Calculated properties

We ran rev-vdW-DF2 on a 2D sheet of SnGeS<sub>2</sub> and found that its mean distance to the nearest neighbour is 2.500 Å, its height between the outermost atoms is 8.264 Å, its lattice constant a is 3.862 Å, its lattice constant b is 4.315 Å and its mean distance from the S site to its 3 nearest neighbours is 2.573 Å. We ran DFT-PBEsol on cubic Mg<sub>2</sub>Sb (space group Fm-3m) (on the lattice of Mg2Pb) and found that its mean distance to the nearest neighbour is 2.956 Å and its mean distance from the Sb site to its 8 nearest neighbours is 2.956 Å. We ran rev-vdW-DF2 on trigonal MgGe<sub>2</sub>SnTe<sub>5</sub> (space group P3m1) (-1.5% uniaxial strain along [0001], other dimensions held) and found that its mean distance to the nearest neighbour is 2.927 Å, its shortest distance from Te to its first shell of neighbours is 2.824 Å and its longest distance from Te to its first shell of neighbours is 3.226 Å. We ran DFT (LDA) on fluorite calcium fluoride (+1% biaxial strain in the (111) plane, other dimensions held) and found that its mean distance to the nearest neighbour is 2.311 Å, its shortest distance from Ca to its first shell of neighbours is 2.311 Å and its longest distance from Ca to its first shell of neighbours is 2.325 Å.